DFT results

* Cd3HgS2Se2 (Cm): DFT (PBE) transverse acoustic velocity vT in polycrystalline form 1.653 km s⁻¹, Debye temperature from elastic wave velocities 182.1 K
* Rb8Se3S (Pm-3m): DFT (PBE) transverse acoustic velocity vT in polycrystalline form 1.502 km s⁻¹, Debye temperature from elastic wave velocities 142.0 K
* Li2TaNbO6 (R3): DFT (PBEsol) transverse acoustic velocity vT in polycrystalline form 2.605 km s⁻¹, Debye temperature from elastic wave velocities 389.1 K
* Mg3CdHgSSe4 (Pm): PET-OMAD-S (machine-learned potential) transverse acoustic velocity vT in polycrystalline form 1.694 km s⁻¹, Debye temperature from elastic wave velocities 191.3 K
* Mo2RuIrO8 (P2/m): MACE-MPA-0 (machine-learned potential) (remark: doubtful: it relaxed to a cell whose proportions differ from the given one's by over 8%) transverse acoustic velocity vT in polycrystalline form 3.096 km s⁻¹, Debye temperature from elastic wave velocities 458.4 K
* Cs2SnBr5Cl (I4mm): PET-OMat-S (machine-learned potential) transverse acoustic velocity vT in polycrystalline form 0.996 km s⁻¹, Debye temperature from elastic wave velocities 97.44 K
* Ag3NbTe3S (R3m): DFT (PBEsol) transverse acoustic velocity vT in polycrystalline form 1.527 km s⁻¹, Debye temperature from elastic wave velocities 163.9 K
* Ga2In2As3Sb (Pmm2): PET-OMAD-S (machine-learned potential) transverse acoustic velocity vT in polycrystalline form 2.181 km s⁻¹, Debye temperature from elastic wave velocities 242.0 K
* Zn4TeSeS2 (P-42m): Stillinger-Weber (force field) transverse acoustic velocity vT in polycrystalline form 2.677 km s⁻¹, Debye temperature from elastic wave velocities 314.2 K
* Cd4P6ICl (C2): PET-OMat-S (machine-learned potential) transverse acoustic velocity vT in polycrystalline form 2.171 km s⁻¹, Debye temperature from elastic wave velocities 248.8 K
* L10 AgPd: DFT (PBEsol) transverse acoustic velocity vT in polycrystalline form 2.053 km s⁻¹, Debye temperature from elastic wave velocities 276.0 K
* Hf2SnGeO8 (Immm): MACE-MPA-0 (machine-learned potential) transverse acoustic velocity vT in polycrystalline form 3.455 km s⁻¹, Debye temperature from elastic wave velocities 501.6 K
* InGaP6O18 (P1): MACE-MPA-0+D3(BJ) (machine-learned potential) transverse acoustic velocity vT in polycrystalline form 3.511 km s⁻¹, Debye temperature from elastic wave velocities 493.5 K
* Si7Ge (P-43m): DFT-LDA transverse acoustic velocity vT in polycrystalline form 4.774 km s⁻¹, Debye temperature from elastic wave velocities 581.3 K
* Cu6In3Sc2GaO12 (P-31m): MACE-MPA-0 (machine-learned potential) transverse acoustic velocity vT in polycrystalline form 2.696 km s⁻¹, Debye temperature from elastic wave velocities 379.8 K
* Co3Au (Pm-3m): PET-OMat-S (machine-learned potential) transverse acoustic velocity vT in polycrystalline form 2.671 km s⁻¹, Debye temperature from elastic wave velocities 380.7 K